Simulation summary

formula, system, functional, remark, result
V_O–H complex near the a-ZrO2/a-Al2O3 interface, "in the amorphous Al2O3, 0.1 Å away from interface 1", r2SCAN, "one site in one model; includes a wider rearrangement of the stack; a lower structure may be missing; the passivant doesn't stay bonded at the defect; binding against interstitial H probably comes from the glass's unlike sites, not an attraction; its depth differs with its charge; not checked against measurements", "E_b (positive if bound) vs. interstitial H 4.7 Å into amorphous Al2O3, E_F at mid-gap of amorphous ZrO2 0.40 eV"
amorphous In-Ga-Zn oxide (In:Ga:Zn = 5:1:6), "Zn atom (with a share of the trapped electrons; neighbours O at 1.96, 2.04 and 2.07 Å; nearest metal Zn at 2.36 Å; 3.18 Å from the defect) at interstitial H (charge -1; as a hydroxyl; nearest metals Zn at 2.3 Å, In at 2.5 Å, Ga at 2.8 Å, In at 3.0 Å and Zn at 3.2 Å)", r2SCAN, "not checked against measurements; a learned potential made the glass; it may ionize in a larger cell; metals trap two of the electrons, and in HSE06 such forms are almost never as stable as charge +1; includes a lasting rearrangement of the glass; without the cell's charged background, about 0.2 eV higher per unit of positive charge; with the core hole its sign may differ", "initial-state ΔBE(Zn 1s) vs. the Zn mean in the defect-free film 0.63 eV; initial-state contribution to the Zn 1s binding energy shift, referenced to the same atom with no defect present 0.57 eV"
"P21/c ZrO2 with 6.25% of the cations replaced by Mg, charge-balanced by O vacancies at 3.12% site concentration", "ε_xx = ε_yy = +2% referred to the polar phase's (001) plane, this phase's own lowest-energy orientation, one SQS realization, Zr30Mg2O62", r2SCAN+rVV10, not checked against measurements, energy relative to the polar orthorhombic Pca2_1 film -69.3 meV per formula unit
"low-quartz SiO2(0001), initially bare with surface Si-O-Si linkages, after 1.4 O per square nanometer are each substituted with 2 Cl", 1.44 nm² slab cell, HSE06//r2SCAN+rVV10, "a rebuilt layer, which a real surface needn't reach", "change in the vacuum level from the unmodified surface, with potentials aligned deep in the slab 0.01 eV"